According to PBE0, BrClCs8N2 (space group F-43m, cubic) (remark: doubtful: it includes the strain energy of another functional's geometry) has an energy of mixing from Cs4NBr and Cs4NCl in the P-43m structure of 1.644 meV/atom.